Computed values

| Formula | Symmetry | Method | Remark | Excess enthalpy over a mechanical mixture of P$\bar{3}$m1 K$_2$TiF$_6$ and P$\bar{3}$m1 Tl$_2$TiF$_6$ [meV per atom] |
|---|---|---|---|---|
| potassium thallium titanium fluoride (KTlTiF$_6$) | P3m1, No. 156 | PBE0 | doubtful: it includes the strain energy of another functional's geometry | 5.016 |